RuCrP2 (Pmc21), (010) surface, 12.2 Å film; r2SCAN; mean distance to the nearest neighbour: 2.277 Å; distance between the film's outermost nuclei: 11.09 Å; shortest distance between two atoms: 2.237 Å
trigonal Ta$_5$Mo (10$\bar{1}$0) (P$\bar{3}$m1), thickness t = 4.0 Å; r2SCAN; mean distance to the nearest neighbour: 2.612 Å; distance between the film's outermost nuclei: 2.527 Å; shortest distance between two atoms: 2.528 Å
Ag3In (Pmmn), (100) surface, 4.7 Å film; r2SCAN; mean distance to the nearest neighbour: 2.939 Å; distance between the film's outermost nuclei: 2.680 Å; shortest distance between two atoms: 2.922 Å
Sr$_2$Pd$_2$Ga, slab model of the (100) surface, thickness t ≈ 10 Å (ordered-cell indices), Eu substitution at the outermost Sr sites; PBEsol; mean distance to the nearest neighbour: 2.710 Å; height between the outermost atoms: 7.965 Å; distance from a replaced site to the nearest atom of the rest of the film: 3.026 Å
HfTa$_2$Mn$_3$, slab model of the (110) surface, ≈9 Å thick, Mn → Co substitution at the outermost Mn sites; PBEsol; mean distance to the nearest neighbour: 2.514 Å; height between the outermost atoms: 6.801 Å; distance from a replaced site to the nearest atom of the rest of the film: 2.450 Å
tetragonal NbPdGa (110) (I4mm), thickness t = 6.1 Å; r2SCAN; mean distance to the nearest neighbour: 2.589 Å; distance between the film's outermost nuclei: 4.603 Å; shortest distance between two atoms: 2.469 Å
Sr3SSe2 (P-3m1), (11-20) surface, 10.8 Å film; HSE06; mean distance to the nearest neighbour: 2.995 Å; distance between the film's outermost nuclei: 8.861 Å; shortest distance between two atoms: 2.913 Å
rock-salt YSb (Fm-3m), (001) surface, 15.3 Å film; r2SCAN; mean distance to the nearest neighbour: 3.066 Å; distance between the film's outermost nuclei: 12.63 Å; shortest distance between two atoms: 3.008 Å
RhPt$_4$, slab model of the (110) surface, thickness ≈ 9 Å, indexed as {210} in the underlying cubic cell, Co substituted for the outermost Pt; PBEsol; mean distance to the nearest neighbour: 2.546 Å; height between the outermost atoms: 7.161 Å; distance from a replaced site to the nearest atom of the rest of the film: 2.466 Å
Hf2Ti2N3 (C2/m), (001) surface, 10.1 Å film; r2SCAN; mean distance to the nearest neighbour: 2.078 Å; distance between the film's outermost nuclei: 8.490 Å; shortest distance between two atoms: 1.953 Å
NiAgF2 (R-3m), (11-20) surface, 4.4 Å film; r2SCAN; mean distance to the nearest neighbour: 2.107 Å; distance between the film's outermost nuclei: 2.941 Å; shortest distance between two atoms: 1.875 Å
FeIr2Rh (I-4m2), (100) surface, 5.6 Å film; r2SCAN; mean distance to the nearest neighbour: 2.603 Å; distance between the film's outermost nuclei: 3.745 Å; shortest distance between two atoms: 2.561 Å
tetragonal Hf$_8$Si (100) (I4/mmm), thickness t = 13.9 Å; r2SCAN; mean distance to the nearest neighbour: 2.968 Å; distance between the film's outermost nuclei: 12.25 Å; shortest distance between two atoms: 2.739 Å
hexagonal YZrB$_4$ (11$\bar{2}$0) (P6/mmm), thickness t = 6.4 Å; r2SCAN; mean distance to the nearest neighbour: 2.012 Å; distance between the film's outermost nuclei: 5.395 Å; shortest distance between two atoms: 1.690 Å
rhombohedral BeCd$_3$S$_2$Te$_2$ (11$\bar{2}$0) (R3m), thickness t = 10.5 Å; HSE06; mean distance to the nearest neighbour: 2.418 Å; distance between the film's outermost nuclei: 9.783 Å; shortest distance between two atoms: 1.981 Å
orthorhombic bismuth(III) oxide (Bi$_2$O$_3$) (Pbcn), (010) face, thickness t = 5.2 Å; HSE06; mean distance to the nearest neighbour: 2.089 Å; distance between the film's outermost nuclei: 4.874 Å; shortest distance between two atoms: 2.052 Å
SrSbAsO6 (P312), (11-20) surface, 10.2 Å film; HSE06; mean distance to the nearest neighbour: 1.893 Å; distance between the film's outermost nuclei: 9.754 Å; shortest distance between two atoms: 1.645 Å
monoclinic TaWS$_3$Se (Pm), free-standing 2D crystal, 2 layers thick; r²SCAN+D3(BJ); mean distance to the nearest neighbour: 2.439 Å; height between the outermost atoms: 9.450 Å; mean spacing of the layers: 6.197 Å
LiYbPb (P-6m2), (11-20) surface, 4.8 Å film; r2SCAN; mean distance to the nearest neighbour: 2.929 Å; distance between the film's outermost nuclei: 3.416 Å; shortest distance between two atoms: 2.814 Å
rhombohedral MgVN$_2$ (11$\bar{2}$0) (R$\bar{3}$m), thickness t = 7.2 Å; r2SCAN; mean distance to the nearest neighbour: 1.962 Å; distance between the film's outermost nuclei: 5.929 Å; shortest distance between two atoms: 1.849 Å
Y3C (R-3m), (11-20) surface, 5.3 Å film; r2SCAN; mean distance to the nearest neighbour: 2.582 Å; distance between the film's outermost nuclei: 3.428 Å; shortest distance between two atoms: 2.284 Å
tetragonal MoRh$_4$ (110) (I4/m), thickness t = 12.8 Å; r2SCAN; mean distance to the nearest neighbour: 2.613 Å; distance between the film's outermost nuclei: 11.67 Å; shortest distance between two atoms: 2.556 Å
tetragonal AgAl$_8$ (100) (I4/mmm), thickness t = 12.8 Å; r2SCAN; mean distance to the nearest neighbour: 2.793 Å; distance between the film's outermost nuclei: 11.28 Å; shortest distance between two atoms: 2.758 Å
tetragonal MgHfPt$_2$Bi$_2$ (110) (I$\bar{4}$2d), thickness t = 9.1 Å; PBEsol; mean distance to the nearest neighbour: 2.692 Å; distance between the film's outermost nuclei: 7.350 Å; shortest distance between two atoms: 2.561 Å